r²SCAN+rVV10 on rescaled rev-vdW-DF2 geometries run on ZrSi2(021) slab with one Pd atom substituted at the Zr site 1.1 Å below its Si-terminated surface, axes c < a < b (remark: the same calculation in rev-vdW-DF2 missed its lab check on pure metals) finished: formation energy of substitutional Pd on the Zr site (referenced to the elemental solids) = 1.91 eV, ΔE_seg (this site minus the equivalent site at 4.6 Å depth) = -1.24 eV
r²SCAN+rVV10 on rescaled rev-vdW-DF2 geometries run on B in place of one Ti atom 3.1 Å below the Si/Ti-terminated TiSi(210) surface, axes b < c < a, B relaxes off the site (remark: the same calculation in rev-vdW-DF2 missed its lab check on pure metals; metastable, as the impurity lies lower away from the site) finished: substitution energy of B for Ti (B referenced to gas-phase BH3 minus 3/2 H2, Ti to solid Ti) = 3.80 eV, ΔE_seg (this site minus the equivalent site at 5.1 Å depth) = 0.72 eV
RPBE on r²SCAN geometries run on amorphous Cu50Ta50 with one Cu atom replaced by Hf, mean over sites (remark: not checked against measurements; a learned potential made the glass; only 2 sites gave a value) finished: substitution energy with bulk Hf and bulk Cu as reference states = 0.60 eV
PBEsol on r²SCAN geometries run on amorphous NbN with one Nb atom replaced by Pd, mean over sites (remark: not checked against measurements; a learned potential made the glass) finished: substitution energy with bulk Pd and bulk Nb as reference states = 2.54 eV